* SrMgPCl (P3m1): MS2 average volume per atom 26.7 Å3/atom
* B2NP (P-4m2), at 6 GPa: DFT-r2SCAN average volume per atom 8.4 Å3/atom